Computed values

am-InGaZnO₄, Ga atom (bonded to 4 O; 3.58 Å from the defect) at an O vacancy holding one H (charge +1; as H on metal; the missing O was bonded to 3 In and 1 Ga; nearest metals In at 2.2 Å, Ga at 2.3 Å, In at 2.3 Å, In at 2.7 Å and Ga at 3.6 Å) by r2SCAN (remark: such values missed their lab check; a learned potential made the glass) → nuclear quadrupole coupling constant C_Q of ⁷¹Ga -12.5 MHz, electric field gradient asymmetry parameter 0.58